lithium iron nitride (Li3FeN2) in Ibam; DFT-PBE; enthalpy of formation -0.45 eV per atom
Na2ZnSiS4 in Pc; DFT-HSE06; calculated Eg 4.32 eV
KCrI3 in Pnma; r²SCAN fit to orders; spin-wave bandwidth from exchange constants fitted to magnetic orderings 85 meV; Weiss constant from a fit to ordered spin states 329 K; spin stiffness D (fit to magnetic orderings) 208 meV Å²
Ir2CuBe3 in P-3m1; DFT-r2SCAN; cell volume per atom 10.4 Å³ per atom
KNiH3 in Pm-3m; r²SCAN linear response; magnon band width W_mag (linear-response method) 412 meV; Weiss temperature from linear-response exchange parameters -1141 K; magnon velocity vm calculated by the linear-response method 138.4 km s⁻¹
Cs4EuSi2Te6 in C2; DFT-PBE; theoretical density 4.37 g/cm3; decomposition energy (negative if stable) 23 meV per atom; cohesive energy (E_coh) 3.06 eV per atom
Ca3Pu2As3 in P6_3/mcm; DFT-PBE; calculated Eg 0.00 eV
Na2AuSb in Cmcm; DFT-r2SCAN; net magnetic moment μ 0.00 μB per atom